Simulation summary

formula, case, measured, theory, remark, result
Mo3S4/Si(111) Schottky junction, -, -, r²SCAN with HSE06 band edges, this method failed its lab check, electron injection barrier 0.42 eV; hole injection barrier 0.70 eV
P-3m1 Sb2Te(0001) on P63/mmc CuAlO2(10-10), -, -, r²SCAN+rVV10 with HSE06 band edges, this method failed a lab check: a barrier's change between two metals on one substrate, electron injection barrier 1.68 eV; hole injection barrier 1.83 eV
TaSi2/CdZnTe2(001) Schottky junction, -, -, r²SCAN with HSE06 band edges, this method failed a lab check: a barrier's change between two contacts on one III–V crystal; this method failed a lab check: a barrier's change between two nitrides or other such compounds on Si or Ge, electron injection barrier 1.08 eV; hole injection barrier 0.40 eV
LaSi2/β-Ga2O3(001) Schottky junction, -, -, r²SCAN with HSE06 band edges, this method failed its lab check, electron injection barrier -0.07 eV; hole injection barrier 4.26 eV
YGe/GaAs(001) Schottky junction, -, -, r²SCAN with HSE06 band edges, this method failed its lab check, electron injection barrier 0.48 eV; hole injection barrier 0.74 eV
Nb3Au2/GaP(001) Schottky junction, -, -, r²SCAN with HSE06 band edges, this method failed its lab check, electron injection barrier 1.35 eV; hole injection barrier 0.88 eV
TaSe3(10-1) (P21/m)/SrAu2O4(100) (I41/a) interface, -, -, r²SCAN+rVV10 with HSE06 band edges, this method failed a lab check: a barrier's change between two metals on one substrate, electron injection barrier 1.64 eV; hole injection barrier 1.49 eV
MgAg(111) (Pm-3m)/Sr2NBr(0001) (R-3m) interface, -, -, r²SCAN+rVV10 with HSE06 band edges, this method failed a lab check: a barrier's change between two metals on one substrate, electron injection barrier 0.91 eV; hole injection barrier 1.97 eV
Cu(001) bonded to tetragonal zirconia-type ZrO2(101), -, "Cu on ZrO2: Schottky barrier for electrons = 3.25 eV (ALD film on (100) Si, internal photoemission)", r²SCAN+rVV10 with HSE06 band edges, -, electron injection barrier 1.61 eV
"Ta2Si/Si(111) Schottky junction, with interfacial Be", -, -, r²SCAN with HSE06 band edges, this method failed its lab check, electron injection barrier 0.48 eV; hole injection barrier 0.64 eV
"ZrSi2 on Si(001), with segregated W", -, -, r²SCAN with HSE06 band edges, this method failed its lab check, electron injection barrier 0.24 eV; hole injection barrier 0.88 eV
BaPd(010) (Cmcm)/SrCaGe(001) (Pnma) interface, -, -, r²SCAN+rVV10 with HSE06 band edges, this method failed a lab check: a barrier's change between two metals on one substrate, electron injection barrier 0.46 eV; hole injection barrier 0.40 eV
Ni/ZnO(000-1) Schottky junction, -, "Ni on ZnO: Schottky barrier for electrons = 0.613 eV (film, I-V characteristics)", r²SCAN with HSE06 band edges, this method failed its lab check, electron injection barrier -0.11 eV; hole injection barrier 2.61 eV
I4/mmm Pt2Si(112) on P21/c LaVO4(010), -, -, r²SCAN+rVV10 with HSE06 band edges, this method failed a lab check: a barrier's change between two metals on one substrate, electron injection barrier 1.33 eV; hole injection barrier 3.78 eV
Bi/AlN(10-10) Schottky junction, -, -, r²SCAN with HSE06 band edges, this method failed its lab check, electron injection barrier 2.81 eV; hole injection barrier 2.80 eV
Ga(111) (Cmce)/WS2(0001) (P63/mmc) interface, -, -, r²SCAN+rVV10 with HSE06 band edges, this method failed a lab check: a barrier's change between two metals on one substrate, electron injection barrier 0.42 eV; hole injection barrier 1.08 eV
RuAl(110) bonded to MgF2(101), -, -, r²SCAN+rVV10 with HSE06 band edges, -, electron injection barrier 3.06 eV
NiAs/CdSe(10-10) Schottky junction, -, -, r²SCAN with HSE06 band edges, this method failed a lab check: a barrier's change between two contacts on one III–V crystal; this method failed a lab check: a barrier's change between two nitrides or other such compounds on Si or Ge, electron injection barrier 0.25 eV; hole injection barrier 1.16 eV
Sr on AlN(000-1), -, -, r²SCAN with HSE06 band edges, this method failed its lab check, electron injection barrier 3.48 eV; hole injection barrier 2.13 eV
TaB2/H-terminated diamond(111) Schottky junction, -, -, r²SCAN with HSE06 band edges, this method failed its lab check, electron injection barrier 4.83 eV; hole injection barrier 0.47 eV
Fe(110)/1L WSi2N4, -, -, r²SCAN+rVV10 with HSE06 band edges, "this method failed a lab check: a barrier's change between two contacts, against spectra", electron injection barrier 0.936 eV; hole injection barrier 1.758 eV
O in an interstitial site at the interface between NiSi(001) and the Si(001) substrate, areal density 1.12 × 10¹⁴ cm⁻², -, DFT (r2SCAN), another sort of site lies lower; an idealized interface; this method failed its lab check, n-type Schottky barrier ΦBn 0.68 eV; valence-band Schottky barrier 0.10 eV
Mo/Si(001) Schottky junction, -, "Mo on Si: Schottky barrier for electrons = 0.68 eV (300 K, n-type, approximate), Schottky barrier for holes = 0.42 eV (300 K)", r²SCAN with HSE06 band edges, -, electron injection barrier 0.44 eV; hole injection barrier 0.68 eV
Ta3Au/ZnO(10-10) Schottky junction, -, -, r²SCAN with HSE06 band edges, this method failed its lab check, electron injection barrier -0.28 eV; hole injection barrier 2.78 eV
PtSb(10-10) (P63/mmc)/Bi2TeO6(110) (Cmce) interface, -, -, r²SCAN+rVV10 with HSE06 band edges, this method failed a lab check: a barrier's change between two metals on one substrate, electron injection barrier 0.43 eV; hole injection barrier 2.54 eV
P-62m TaN(10-11) on I41/a NbO2(100), -, -, r²SCAN+rVV10 with HSE06 band edges, this method failed a lab check: a barrier's change between two metals on one substrate, electron injection barrier 0.71 eV; hole injection barrier 0.81 eV
Cd(0001) bonded to Si2N2O(010), -, -, r²SCAN+rVV10 with HSE06 band edges, -, electron injection barrier 3.47 eV
YIr/Ga2AsP(001) Schottky junction, -, -, r²SCAN with HSE06 band edges, this method failed its lab check, electron injection barrier 0.61 eV; hole injection barrier 1.20 eV
monolayer SnS2 on Pt(100), -, -, r²SCAN+rVV10 with HSE06 band edges, "the sheet didn't stay whole; this method failed a lab check: a barrier's change between two contacts, against spectra", electron injection barrier 0.36 eV; hole injection barrier 2.103 eV
HfO1.22N0.52/1L WS2 heterojunction, -, -, r²SCAN with hybrid band edges, a learned potential made the glass; this method failed its lab check, electron barrier height 1.545 eV; hole barrier height 0.674 eV
Na/ZnSe(110) Schottky junction, -, -, r²SCAN with HSE06 band edges, this method failed a lab check: a barrier's change between two contacts on one III–V crystal; this method failed a lab check: a barrier's change between two nitrides or other such compounds on Si or Ge, electron injection barrier 0.34 eV; hole injection barrier 1.95 eV
Pb/BeTe(110) Schottky junction, -, -, r²SCAN with HSE06 band edges, this method failed a lab check: a barrier's change between two contacts on one III–V crystal; this method failed a lab check: a barrier's change between two nitrides or other such compounds on Si or Ge, electron injection barrier 1.74 eV; hole injection barrier 0.67 eV